DFT results

Crystal & Method & Remark & Adsorption energy relative to the free atom (negative = bound) [eV] \\
\hline
single Zn atom on pristine α-Al2O3(0001) & r2SCAN+rVV10 & this method missed its lab check on metal adatoms & -0.383 \\
individual Mg atom on the (110) surface of W & PBEsol & the same calculation in r2SCAN+rVV10 missed its lab check on metal adatoms & -2.294 \\
individual N atom on the (0001) surface of Os & RPBE & not checked against measurements & -5.806 \\
a single Al adatom on Au(111) under 1.5% of biaxial compression & r2SCAN+rVV10 & this method missed its lab check on metal adatoms & -3.564 \\
single cobalt adatom on rhodium (111) subjected to 3% in-plane biaxial compression & PBEsol & the same calculation in r2SCAN+rVV10 missed its lab check on metal adatoms & -4.245 \\
isolated W adatom on Pt(111) under 1.5% biaxial tensile strain & r2SCAN+rVV10 & this method missed its lab check on metal adatoms; the slab's magnetism may be an artefact & -6.666 \\
atomic Si on a single ZrS2 sheet (1T polytype, isolated adatom) & HSE06+D3(BJ)//r2SCAN+rVV10 & not checked against measurements; the program warned about an electronic state; may depend on the cell and k-mesh & -2.755 \\
individual Pd atom on the (0001) surface of Zn & PBEsol & the same calculation in r2SCAN+rVV10 missed its lab check on metal adatoms & -3.456 \\
single Hf adatom on a WSe2 monolayer & r2SCAN+rVV10 & this method missed its lab check on metal adatoms; the adatom is metastable, as it's lower once it enters or rearranges the surface & -1.757 \\
single adatom of W on Ru(0001) with one quarter of its top-layer sites taken by Ir & RPBE & the same calculation in r2SCAN+rVV10 missed its lab check on metal adatoms; the added element's arrangement is assumed & -6.236 \\
isolated Mo adatom on Al(111) under 1.5% biaxial tensile strain & PBEsol & the same calculation in r2SCAN+rVV10 missed its lab check on metal adatoms; functionals disagree on its spin & -3.917 \\
single titanium adatom on copper (110) subjected to 3% in-plane biaxial compression & RPBE & the same calculation in r2SCAN+rVV10 missed its lab check on metal adatoms; the adatom is metastable, as it's lower once it enters or rearranges the surface & -3.592 \\
individual Fe atom on the (0001) surface of Zr & r2SCAN+rVV10 & this method missed its lab check on metal adatoms; the adatom is metastable, as it's lower once it enters or rearranges the surface; functionals disagree on its spin; the slab's magnetism may be an artefact & -3.824 \\
individual Re atom on the (111) surface of Pd & PBEsol & the same calculation in r2SCAN+rVV10 missed its lab check on metal adatoms; functionals disagree on its spin & -4.988 \\
atomic S on a single PtS2 sheet (1T polytype, isolated adatom) & HSE06+D3(BJ)//r2SCAN+rVV10 & not checked against measurements & -2.351 \\
individual H atom on the (0001) surface of Re & PBEsol & not checked against measurements & -3.277 \\